DFT results

## UPtSn in P-62m, no. 189, +0.5% uniaxial strain along [1-100]
PET-OMat-S (machine-learned potential) results
elastic strain energy: 0.136 meV atom⁻¹
applied uniaxial stress (σ > 0 for tension): 0.352 GPa

## SnPb2TeO4Br2 in Amm2, no. 38, -1.2% biaxial strain in the (100) plane
PET-OMat-S (machine-learned potential) results
elastic strain energy: 1.643 meV atom⁻¹
half-trace of the in-plane stress tensor (compression negative): -1.078 GPa

## Ru9Ni in P-6m2, no. 187, -2.4% biaxial strain in the (0001) plane
PET-OMat-S (machine-learned potential) results
elastic strain energy: 31.29 meV atom⁻¹
half-trace of the in-plane stress tensor (compression negative): -16.81 GPa

## Mg5PdIn2 in I4/mmm, no. 139, -1% biaxial strain in the (001) plane
CHGNet 0.3.0 (machine-learned potential) results
elastic strain energy: 0.247 meV atom⁻¹
half-trace of the in-plane stress tensor (compression negative): -0.217 GPa

## FeCo5Ga4 in P4/mmm, no. 123, +1.6% biaxial strain in the (100) plane
SevenNet-0 (machine-learned potential) results
elastic strain energy: 2.427 meV atom⁻¹
half-trace of the in-plane stress tensor (compression negative): 2.125 GPa

## AgAlO2 in Pna21, no. 33, +1.5% uniaxial strain along [010], other dimensions held
PET-MAD-S 1.6+D3(BJ) (machine-learned potential) results
elastic strain energy: 1.682 meV atom⁻¹
applied uniaxial stress (σ > 0 for tension): 2.769 GPa

## NaNbO3 in P4mm, no. 99, +1.8% shear strain between [001] and [110]
DFT-PBEsol results
elastic strain energy: 0.255 meV atom⁻¹
τ: 0.762 GPa

## Ca2TeF2 in P-3m1, no. 164, -1.5% biaxial strain in the (11-20) plane
vdW-DF2 results
elastic strain energy: 3.154 meV atom⁻¹
half-trace of the in-plane stress tensor (compression negative): -1.417 GPa

## La4AgS7 in C2/m, no. 12, +1.2% biaxial strain in the (010) plane
PET-OMat-S (machine-learned potential) results
elastic strain energy: 2.031 meV atom⁻¹
half-trace of the in-plane stress tensor (compression negative): 1.051 GPa

## MgAg2SiTe4 in I-42m, no. 121, -1.5% uniaxial strain along [110], other dimensions held
PET-OMAD-S (machine-learned potential) results
elastic strain energy: 1.416 meV atom⁻¹
applied uniaxial stress (σ > 0 for tension): -0.962 GPa

## InGaN2 in R3m, +1.2% shear strain between [11-20] and [1-100]
DFT-PBEsol results
elastic strain energy: 0.485 meV atom⁻¹
τ: 0.970 GPa

## HfS2Br2 in C2/m, no. 12, +4.5% biaxial strain in the (001) plane, other dimensions held
rev-vdW-DF2 results
remark: doubtful: two programs disagree under rev-vdW-DF2
elastic strain energy: 27.45 meV atom⁻¹

## Mo2C in Pbcn, no. 60, +1% biaxial strain in the (100) plane
MACE-MPA-0 (machine-learned potential) results
elastic strain energy: 3.005 meV atom⁻¹
half-trace of the in-plane stress tensor (compression negative): 3.842 GPa

## Hf2TiIrO8 in C2/m, no. 12, -4.5% biaxial strain in the (001) plane, other dimensions held
MACE-MPA-0 (machine-learned potential) results
elastic strain energy: 72.74 meV atom⁻¹
half-trace of the in-plane stress tensor (compression negative): -20.86 GPa

## dolomite CaMgC2O6 in R-3, no. 148, +1.6% uniaxial strain along [11-20]
DFT-PBEsol results
elastic strain energy: 1.169 meV atom⁻¹
applied uniaxial stress (σ > 0 for tension): 2.227 GPa

## AcCd2BiO6 in R3, no. 146, -2.4% biaxial strain in the (0001) plane
DFT (r2SCAN) results
elastic strain energy: 12.29 meV atom⁻¹
half-trace of the in-plane stress tensor (compression negative): -5.238 GPa

## Li2HgSnS2Te2 in C2, no. 5, +5.4% shear strain between [010] and [001]
PET-MAD-S 1.6 (machine-learned potential) results
elastic strain energy: 4.910 meV atom⁻¹
τ: 1.079 GPa

## ordered Si0.3Ge0.7 in I-4m2, no. 119, +0.8% uniaxial strain along [100]
DFT-PBEsol results
elastic strain energy: 0.536 meV atom⁻¹
applied uniaxial stress (σ > 0 for tension): 1.072 GPa

## NbAs2 in C2/m, no. 12, +2.4% biaxial strain in the (001) plane
DFT (r2SCAN) results
elastic strain energy: 17.03 meV atom⁻¹
half-trace of the in-plane stress tensor (compression negative): 6.099 GPa

## PtAuAg2 in R-3m, no. 166, +2.4% uniaxial strain along [0001]
DFT (r2SCAN) results
remark: doubtful
elastic strain energy: 4.043 meV atom⁻¹

## chalcopyrite CuBSe2, -4.5% biaxial strain in the (001) plane, other dimensions held
vdW-DF-cx results
elastic strain energy: 56.17 meV atom⁻¹
half-trace of the in-plane stress tensor (compression negative): -12.79 GPa

## TaNb2Ni2Al7 in Cm, no. 8, -1% biaxial strain in the (100) plane
MACE-MPA-0 (machine-learned potential) results
elastic strain energy: 3.078 meV atom⁻¹
half-trace of the in-plane stress tensor (compression negative): -3.335 GPa

## Ag2HgSnSTe3 in Cm, no. 8, -1.6% biaxial strain in the (010) plane
OFR2 results
elastic strain energy: 3.236 meV atom⁻¹
half-trace of the in-plane stress tensor (compression negative): -0.984 GPa

## Mg2V2O7 in P-1, no. 2, -3% biaxial strain in the (001) plane
DFT (r2SCAN) results
elastic strain energy: 12.96 meV atom⁻¹
half-trace of the in-plane stress tensor (compression negative): -5.748 GPa

## ordered Cd0.75Zn0.25S0.25Se0.75 in P3m1, no. 156, -0.75% uniaxial strain along [1-100]
DFT (r2SCAN) results
elastic strain energy: 0.230 meV atom⁻¹
applied uniaxial stress (σ > 0 for tension): -0.302 GPa

## Ca3SiO in Imma, no. 74, -2% uniaxial strain along [100]
DFT-PBEsol results
elastic strain energy: 3.400 meV atom⁻¹
applied uniaxial stress (σ > 0 for tension): -2.610 GPa

## Cs2CrBr6 in Fm-3m, +2% uniaxial strain along [110]
PET-OMat-S (machine-learned potential) results
elastic strain energy: 0.359 meV atom⁻¹
applied uniaxial stress (σ > 0 for tension): 0.175 GPa

## α-N in Pa-3, no. 205, +1.5% shear strain between [001] and [110]
vdW-DF results
elastic strain energy: 0.099 meV atom⁻¹
τ: 0.003 GPa

## HfV2C2 in R-3m, +1.5% uniaxial strain along [11-20]
PET-OMAD-S (machine-learned potential) results
elastic strain energy: 2.467 meV atom⁻¹
applied uniaxial stress (σ > 0 for tension): 4.782 GPa

## W5Co in Cmmm, no. 65, -2.25% uniaxial strain along [100]
PET-OMat-S (machine-learned potential) results
elastic strain energy: 6.568 meV atom⁻¹
applied uniaxial stress (σ > 0 for tension): -5.595 GPa

## Pt9LiAg2 in P-3m1, no. 164, +0.8% biaxial strain in the (0001) plane
SevenNet-0 (machine-learned potential) results
elastic strain energy: 1.405 meV atom⁻¹
half-trace of the in-plane stress tensor (compression negative): 1.749 GPa

## BaAl4O7 in C2/c, no. 15, +2.4% uniaxial strain along [001]
DFT (r2SCAN) results
elastic strain energy: 3.927 meV atom⁻¹
applied uniaxial stress (σ > 0 for tension): 4.017 GPa